Simulation summary

compound	space group	method	volume in a learned potential, at its own relaxed structure [Å³ per atom]	formation energy in a learned potential, at its own relaxed structures [eV per atom]	energy above rivals in a learned potential, at its own relaxed structures [meV per atom]
Ba2O	P21/m	the learned potential PET-MAD, at its own relaxed structure and not DFT's	44.46	-1.832	48
ScRuSn	F-43m	the learned potential PET-MAD, at its own relaxed structure and not DFT's	21.10	-0.345	272
Nb2Pd	I4/mmm	the learned potential PET-MAD, at its own relaxed structure and not DFT's	16.93	-0.197	32
Pd5Te4	I4/m	the learned potential PET-MAD, at its own relaxed structure and not DFT's	21.77	-0.343	56